Computed values

Crystal; Symmetry; Functional; Incompressibility [GPa]
rhombohedral C2CaCdO6; R-3; DFT (PBEsol); 90